Q: What does TASK on r2SCAN+rVV10 geometries give for a short-circuited Pt(111)/wurtzite Al$_{0.67}$Sc$_{0.33}$N(0001)/Pt(111) capacitor (8-cation-plane film, zigzag-chain ordered alloy, fcc Pt electrodes strained in-plane to match the film, sharp interfaces, single domain, Ti monolayer in place of the interfacial Pt plane of the top electrode, P directed toward the top interface) (remark: not checked against measurements; an electrode reconstructed)?
A: The shift of the top interface's electron barrier from the unmodified interface's is -1.51 eV.